Task: estimate the DFT (PBEsol) result for ordered RbSr0.5Ca0.5As0.5P0.5 [#6] (2 + 2 superlattice).
Answer: θ_D from elastic constants 176.9 K